Calculated properties

Pt4ThLaSi4 (Cmmm) / PBEsol / average distance from La to its 16 nearest neighbors: 3.243 Å